DFT results

According to PBEsol, In₄Ga₂P₃As₃ [P3m1] (remark: without LO-TO splitting) has a highest zone-center phonon of 351 cm-1.
At the LDA level, NbTe₂ [P-6m2] shows a density of states within about 0.4 eV of the Fermi level of 0.793 states/eV per atom.